formula	space group	system	method	computed bandgap energy [eV]	observed
PbMgP2Se6	#146	-	DFT-HSE06	2.46	-
Ti2WO7	P21/m	-	r²SCAN+rVV10	1.97	-
Mn2OCl2	I-4m2	-	r²SCAN+U	2.52	-
Rb3AgAu2Bi2	C2/m	-	r²SCAN+rVV10	1.06	-
Hf5NiSb3	#193	-	r²SCAN+rVV10	0.00	-
Ag2PdCl6	#58	-	DFT-HSE06	0.85	-
Ga3Al2As5	#119	-	DFT-r2SCAN	1.48	Al0.40Ga0.60As (alloy, F-43m): band gap 1.92 eV (film, 296 K, band-edge photoluminescence peak energy, composition by AES)
CsLaCdTe3	#63	-	HSEsol	2.34	-
Cr2C	Pnnm	-	DFT-PBE	0.00	-
Rb2MgHgF6	#225	-	DFT-HSE06	5.15	-
Li8Sb2O8(O2)	#2	-	DFT-r2SCAN	3.03	-
Bi3AlTeCl4	#166	-	DFT-HSE06	1.79	-
GdPt4Tl	F-43m	-	DFT-r2SCAN	0.00	-
KNaAu2Se2	#11	-	DFT-HSE06	2.87	-
NaScTi2O6	#26	-	DFT-HSE06	4.43	-
Li5Cu2O4(O2)4	P2/m	-	DFT-PBE	0.00	-
TaHg	#221	nonmagnetic calculation	DFT-r2SCAN	0.00	-
Na6Si2O7	P1	-	DFT-HSE06	5.14	-
Cu2ZnB2S5	#1	-	HSEsol	2.68	-
Cu2ZnBr4	#121	-	DFT-HSE06	2.87	-
lutetium hydride oxide (LuHO)	#62	-	DFT-HSE06	4.76	-
Bi2CdSe4	#227	-	DFT-HSE06	0.97	-
Tl2CuScBr6	Fm-3m	-	DD-r²SCANH with spin-orbit coupling	3.62	-
baria (BaO)	#187	-	DFT-HSE06	3.48	BaO (Fm-3m): band gap 3.8 eV